## BaMgS2 [Pnma], (100) surface, 10.7 Å film
HISS+SOC results
remark: doubtful: it includes the strain energy of another functional's geometry
surface energy σ: 0.62 J m-2

## LaZrGe (lanthanum zirconium germanide) [I4/mmm, #139]
vdW-DF-cx results
DOS near EF (about ±0.4 eV): 1.250 states/eV per atom

## Y3Ga2SnGe (yttrium gallium tin germanide) [Cm, #8]
DFT-HSE06 results
bulk modulus: 75 GPa

## InGa3AsSb3 [R3m], neutral H interstitial, 32-atom cell
DFT-PBEsol results
DOS near EF (about ±0.4 eV): 0.136 states/eV per atom

## AlB2N3 [Pm, #6], neutral native N interstitial, supercell size: 48 atoms
DFT-r2SCAN results
largest atomic shift in the host crystal: 0.490 Å

## (11-20) intermetallic MgPt2Zn2Ga2 surface [R-3m, #166], 8.6 Å thick film
r2SCAN+D3(BJ)-ATM results
DOS near EF (about ±0.2 eV): 0.341 states/eV per atom

## ZrPd2Si2 (zirconium palladium silicide) [I4/mmm, #139], neutral N interstitial, 25-atom supercell, elemental reference states
DFT-PBEsol results
defect formation energy: 0.42 eV

## Sr5Cu2O8 [I4/mmm]
DFT-HSE06 results
theoretical largest energy gap near the Fermi level: 1.961 eV
theoretical energy gap between occupied and unoccupied states: 1.961 eV

## Zr2S3 [C2/m], (010) surface, 21.4 Å film
r2SCAN+SOC results
vacuum work function: 4.10 eV

## intermetallic ScIrSn [P-62m, #189]
vdW-DF-cx results
remark: doubtful: it includes the strain energy of another functional's geometry
E_f: -0.80 eV per atom

## dihafnium sulfide [P63/mmc, #194], La incorporated on the Hf sublattice, site fraction 1/16
DFT-HSE06 results
DOS near EF (about ±0.4 eV): 0.271 states/eV per atom

## Ag3NO3Se [R3c, #161], Sn incorporated on the Se sublattice, site fraction 1/4
DFT-r2SCAN results
remark: doubtful
total spin moment per cell: 2 μ_B

## intermetallic MgMnSn4 [Fmmm, #69], Fe incorporated on the Mn sublattice, site fraction 1/4
DFT-PBEsol results
DOS near EF (about ±0.4 eV): 0.503 states/eV per atom
spin polarization P close to the Fermi level: -8.17 %
total spin moment per cell: 0.428 μ_B
maximum local spin moment: 1.635 μ_B

## tetragonal Pt3Al [P4/mbm, #127], Zn incorporated on the Al sublattice, x_Zn = 25%
DFT-HSE06 results
DOS near EF (about ±0.4 eV): 0.457 states/eV per atom

## V5Sb4 [I4/m], W substituting for V (12-fold site), 1 in 15
r2SCAN+SOC results
DOS near EF (about ±0.4 eV): 0.669 states/eV per atom

## WMoGe2Si2 [Amm2, #38]
MVS results
DOS near EF (about ±0.4 eV): 0.135 states/eV per atom